We ran r²SCAN+rVV10 on one Ne atom in amorphous HfSiO4 (at one cell's bottleneck, in a ring of 2 Hf, 3 Si and 5 O atoms, centred 2.26 Å from the nearest atom of the undisturbed glass, closest contact Ne to O 2.47 Å, at the transition state) (remark: a learned potential made the glass; the top is approximate, as no saddle converged) and found that its highest harmonic normal-mode frequency of the gas species with the glass network fixed is 270 cm-1 and its 2nd highest guest harmonic frequency in the frozen-host approximation is 210 cm-1.
We ran r²SCAN+rVV10 on one H2O molecule in vitreous La$_{2}$O$_{3}$ (at one cell's lowest site, centred 2.45 Å from the nearest atom of the undisturbed glass, closest contact H to O 1.51 Å, at rest) (remark: a learned potential made the glass; bonds of the glass change; for the intact gas, which may also react with the glass; the energy may include a settling of the glass) and found that its 7th highest harmonic vibrational wavenumber of the guest in the rigid glass is 330 cm-1, its 8th highest harmonic vibrational wavenumber of the guest in the rigid glass is 280 cm-1 and its 9th highest harmonic vibrational wavenumber of the guest in the rigid glass is 210 cm-1.
We ran r²SCAN+rVV10 on one CH4 molecule in phosphosilicate glass (PSG) with P:Si = 1:8 (Si$_{32}$P$_{4}$O$_{74}$ model) (at one cell's bottleneck, centred 2.82 Å from the nearest atom of the undisturbed glass, closest contact H to O 2.44 Å, at the transition state) (remark: the glass is a bond-switching model; bonds of the glass change; the gas only turns or shifts at the saddle; counted from a lower form of the glass; one of the path's saddles is unconfirmed, so the barrier may be too low) and found that its 7th highest harmonic vibrational wavenumber of the guest in the rigid glass is 1350 cm-1, its 8th highest harmonic vibrational wavenumber of the guest in the rigid glass is 1330 cm-1, its 9th highest harmonic vibrational wavenumber of the guest in the rigid glass is 1330 cm-1, its 10th highest harmonic vibrational wavenumber of the guest in the rigid glass is 400 cm-1, its 11th highest harmonic vibrational wavenumber of the guest in the rigid glass is 360 cm-1 and its 12th highest harmonic vibrational wavenumber of the guest in the rigid glass is 320 cm-1.
We ran r²SCAN+rVV10 on one Cl2 molecule in fluorosilicate glass (SiOF) with 7% F (modelled as Si36F8O68) (at one cell's bottleneck, in a ring of 11 Si and 11 O atoms, centred 1.98 Å from the nearest atom of the undisturbed glass, closest contact Cl to F 2.76 Å, at the transition state) (remark: the glass is a bond-switching model) and found that its highest harmonic normal-mode frequency of the gas species with the glass network fixed is 550 cm-1, its 2nd highest guest harmonic frequency in the frozen-host approximation is 190 cm-1, its 3rd highest harmonic frequency of the guest (host atoms fixed) is 180 cm-1, its 4th highest harmonic vibrational wavenumber of the guest in the rigid glass is 140 cm-1 and its 5th highest harmonic vibrational wavenumber of the guest in the rigid glass is 100 cm-1.
When one Xe atom in porous OSG (SiCOH) with CH3/Si = 2/3 (Si$_{27}$C$_{18}$O$_{45}$H$_{54}$ cell) (at one cell's bottleneck, centred 2.54 Å from the nearest atom of the undisturbed glass, closest contact Xe to H 2.84 Å, at the transition state) is calculated with r²SCAN+rVV10 (remark: the glass is a bond-switching model), the highest harmonic normal-mode frequency of the gas species with the glass network fixed is 70 cm-1 and the 2nd highest guest harmonic frequency in the frozen-host approximation is 40 cm-1.
When one N2 molecule in normal-density SiO$_{2}$ continuous random network generated by bond switching (at one cell's lowest site, centred 3.06 Å from the nearest atom of the undisturbed glass, closest contact N to O 2.94 Å, at rest) is calculated with r²SCAN+rVV10 (remark: the glass is a bond-switching model), the highest harmonic normal-mode frequency of the gas species with the glass network fixed is 2490 cm-1, the 2nd highest guest harmonic frequency in the frozen-host approximation is 150 cm-1, the 3rd highest harmonic frequency of the guest (host atoms fixed) is 120 cm-1, the 4th highest harmonic vibrational wavenumber of the guest in the rigid glass is 100 cm-1, the 5th highest harmonic vibrational wavenumber of the guest in the rigid glass is 90 cm-1 and the 6th highest harmonic vibrational wavenumber of the guest in the rigid glass is 40 cm-1.
When one H2 molecule in H-containing amorphous SiOCN (11 at.% H, simulated as Si$_{40}$O$_{40}$N$_{18}$C$_{10}$H$_{14}$) (at one cell's bottleneck, in a ring of 11 Si, 5 N and 6 O atoms, centred 1.84 Å from the nearest atom of the undisturbed glass, closest contact H to H 1.86 Å, at the transition state) is calculated with r²SCAN+rVV10 (remark: the glass is a bond-switching model; one of the path's saddles is unconfirmed, so the barrier may be too low), the highest harmonic normal-mode frequency of the gas species with the glass network fixed is 4360 cm-1, the 2nd highest guest harmonic frequency in the frozen-host approximation is 540 cm-1, the 3rd highest harmonic frequency of the guest (host atoms fixed) is 450 cm-1, the 4th highest harmonic vibrational wavenumber of the guest in the rigid glass is 290 cm-1 and the 5th highest harmonic vibrational wavenumber of the guest in the rigid glass is 210 cm-1.
When one H2O molecule in vitreous TiO$_{2}$ (at one cell's lowest site, centred 2.32 Å from the nearest atom of the undisturbed glass, closest contact H to O 1.95 Å, at rest) is calculated with r²SCAN+rVV10 (remark: a learned potential made the glass; for the intact gas, which may also react with the glass), the highest harmonic normal-mode frequency of the gas species with the glass network fixed is 3550 cm-1, the 2nd highest guest harmonic frequency in the frozen-host approximation is 3490 cm-1, the 3rd highest harmonic frequency of the guest (host atoms fixed) is 1580 cm-1, the 4th highest harmonic vibrational wavenumber of the guest in the rigid glass is 720 cm-1, the 5th highest harmonic vibrational wavenumber of the guest in the rigid glass is 630 cm-1 and the 6th highest harmonic vibrational wavenumber of the guest in the rigid glass is 550 cm-1.
We ran r²SCAN+rVV10 on one CH4 molecule in amorphous Si4O5N2 (at one cell's lowest site, centred 3.21 Å from the nearest atom of the undisturbed glass, closest contact H to O 2.49 Å, at rest) (remark: a learned potential made the glass) and found that its highest harmonic normal-mode frequency of the gas species with the glass network fixed is 3150 cm-1, its 2nd highest guest harmonic frequency in the frozen-host approximation is 3140 cm-1, its 3rd highest harmonic frequency of the guest (host atoms fixed) is 3130 cm-1, its 4th highest harmonic vibrational wavenumber of the guest in the rigid glass is 3020 cm-1, its 5th highest harmonic vibrational wavenumber of the guest in the rigid glass is 1550 cm-1 and its 6th highest harmonic vibrational wavenumber of the guest in the rigid glass is 1540 cm-1.
We ran r²SCAN+rVV10 on one NH3 molecule in Si$_{42}$C$_{10}$O$_{64}$ model of amorphous silicon oxycarbide containing 9 at.% carbon and no hydrogen (at one cell's bottleneck, in a ring of 9 Si and 9 O atoms, centred 2.39 Å from the nearest atom of the undisturbed glass, closest contact H to O 2.17 Å, at the transition state) (remark: the glass is a bond-switching model; for the intact gas, which may also react with the glass) and found that its 7th highest harmonic vibrational wavenumber of the guest in the rigid glass is 570 cm-1, its 8th highest harmonic vibrational wavenumber of the guest in the rigid glass is 470 cm-1, its 9th highest harmonic vibrational wavenumber of the guest in the rigid glass is 320 cm-1, its 10th highest harmonic vibrational wavenumber of the guest in the rigid glass is 190 cm-1 and its 11th highest harmonic vibrational wavenumber of the guest in the rigid glass is 160 cm-1.
When one Ne atom in a-SiC:H with 42 at.% H (modeled as Si$_{40}$C$_{44}$H$_{60}$) (at one cell's bottleneck, in a ring of 9 Si and 9 C atoms, centred 1.67 Å from the nearest atom of the undisturbed glass, closest contact Ne to H 2.05 Å, at the transition state) is calculated with r²SCAN+rVV10 (remark: the glass is a bond-switching model), the highest harmonic normal-mode frequency of the gas species with the glass network fixed is 330 cm-1 and the 2nd highest guest harmonic frequency in the frozen-host approximation is 160 cm-1.
We ran r²SCAN+rVV10 on one CH4 molecule in amorphous SiO$_{2}$ containing one OH for every six silicon atoms (simulated as Si$_{36}$O$_{75}$H$_{6}$) (at one cell's lowest site, centred 3.3 Å from the nearest atom of the undisturbed glass, closest contact H to O 2.73 Å, at rest) (remark: the glass is a bond-switching model) and found that its 13th highest harmonic vibrational wavenumber of the guest in the rigid glass is 110 cm-1.